Simulation summary

LDA run on AlRu5Ti4 in P4/mmm, no. 123 finished: formation energy = -0.8 eV/atom
r2SCAN+SOC run on CsTlTeSe2 in C2/m, (010) surface, 8.1 Å film finished: ionisation energy = 4.0 eV
DD-PBE0 run on Li4K2AsSb in Pmm2, no. 25, germanium on the antimony site, 1 in 4 finished: calculated HOMO-LUMO gap = 0.819 eV, total spin moment ms of the cell = 1 μ_B, maximum atom-resolved spin moment = 0.304 μ_B
SCAN+rVV10 run on InTl4Br5 (110) in I4/m, no. 87, 7.3 Å film finished: conduction band minimum below the vacuum level = 2.7 eV
PET-OMat-S (machine-learned potential) run on TiTa5Pt2 in P-4m2 finished: mean atomic volume = 17 A^3/atom
MS-PBEl run on Mg8Ga2SnPb in I4/mmm finished: mean atomic volume = 25 A^3/atom
rev-vdW-DF2 run on VTe2 in R3m finished: formation energy = -0.3 eV/atom
HISS run on Zn3Hg2Se2Te3 (11-20) in R3m, no. 160, 8.6 Å film finished: conduction band minimum below the vacuum level = 4.0 eV
BEEF-vdW run on Al3Pd2RhZr3 in P-62m, no. 189 (remark: doubtful: it includes the strain energy of another functional's geometry) finished: formation energy = -0.7 eV/atom
PET-OMat-S+D3(BJ) (machine-learned potential) run on IrCoSb2P2 in Pc, no. 7 finished: transverse acoustic velocity vT in polycrystalline form = 3.149 km s⁻¹, Debye temperature ΘD from the average sound velocity = 403.0 K
WC run on ZnHg3CdSe5 in Imm2, no. 44, arsenic on the selenium site (site 4 of 5), 1 in 15 finished: calculated HOMO-LUMO gap = 0.000 eV
r2SCAN run on In3ZnAsTe4 in P1, no. 1, copper on the zinc site, 1 in 4 finished: substitutional energy = 1.3 eV